Within rev-vdW-DF2, ZrPtSe4 (space group P2/m, #10) is found to have a density of states within about 0.2 eV of the Fermi level of 0.094 states/eV per atom. YZnAl (space group P63/mmc) was studied in vdW-DF-cx (remark: doubtful: the average over energy may be far from the value at the Fermi level itself, and can even change the other way), where its density of states within about 0.2 eV of the Fermi level equals 0.591 states/eV per atom. NbMnPd6 (space group P4/mmm, #123) was studied in LDA, where its density of states within about 0.2 eV of the Fermi level equals 0.348 states/eV per atom, its spin polarisation near the Fermi level equals 39.57 % and its largest spin moment on one atom equals 3.817 μB. Cr2B (space group I4/mcm, #140) (uniaxial [001] strain of +2%) was studied in PBEsol, where its density of states within about 0.2 eV of the Fermi level equals 0.852 states/eV per atom, its energy relative to the unstrained cell equals 4.443 meV/atom and its uniaxial stress, positive in tension equals 7.915 GPa. Within WC, Hf3Ga5 (space group Pmmm, #47) is found to have a density of states within about 0.2 eV of the Fermi level of 0.476 states/eV per atom. CuAg7 (space group Fm-3m, #225) (+2% isotropic strain within the (100) plane) was studied in vdW-DF3-opt1, where its density of states within about 0.2 eV of the Fermi level equals 0.277 states/eV per atom. Within PBEsol, TiMoN2 (space group P63/mmc) (+0.75% shear strain between [1-100] and [0001]) is found to have a density of states within about 0.2 eV of the Fermi level of 0.408 states/eV per atom, an energy relative to the unstrained cell of 0.395 meV/atom and a shear stress of 1.767 GPa. GeC (space group P-4m2, #115) (at the lattice parameters of SiC) was studied in SCAN+rVV10, where its density of states within about 0.2 eV of the Fermi level equals 0.283 states/eV per atom. NiGe2 (space group C2/m, #12) (+3% strain along [100], no Poisson relaxation) was studied in PBEsol, where its density of states within about 0.2 eV of the Fermi level equals 0.365 states/eV per atom, its energy relative to the unstrained cell equals 7.669 meV/atom and its uniaxial stress, positive in tension equals 5.395 GPa. Within BLYP, YAg3Al2 (space group Cmmm, #65) is found to have a density of states within about 0.2 eV of the Fermi level of 0.407 states/eV per atom. Ta2Ru3 (space group C2/m, #12) was studied in optB88-vdW, where its density of states within about 0.2 eV of the Fermi level equals 0.968 states/eV per atom. Within HSE06, HgAsP (space group C2, #5) (-3.6% strain along [010], no Poisson relaxation) is found to have a density of states within about 0.2 eV of the Fermi level of 0.222 states/eV per atom. Within WC, InYTe2 (space group Cccm, #66) is found to have a density of states within about 0.2 eV of the Fermi level of 0.443 states/eV per atom. Within MS-B86bl, W3Mo4 (space group Fmm2, #42) is found to have a density of states within about 0.2 eV of the Fermi level of 0.554 states/eV per atom. Within PBEsol, AlB4Sb3As2 (space group R3m) is found to have a density of states within about 0.2 eV of the Fermi level of 0.290 states/eV per atom. GeMoSe3Te (space group Pm) was studied in HSE06, where its density of states within about 0.2 eV of the Fermi level equals 0.270 states/eV per atom.